First-principles data

Q: What does r2SCAN+rVV10 give for P_i⁰ in ordered In0.75Al0.25P0.25Sb0.75 in Pmm2, No. 25 (simulation box of 32 atoms)?
A: The calculated E_gap (HOMO-LUMO) is 0.166 eV.

Q: What does HSE12s give for Al3Ru6NbTi2 in C2/m, No. 12?
A: The DOS within ~0.4 eV of E_F is 0.537 states/eV per atom.